{"formula": "rhombohedral Ca3PN", "sg": "R-3c, no. 167", "xc": "r2SCAN+rVV10", "ΔHf [eV atom⁻¹]": -1.27}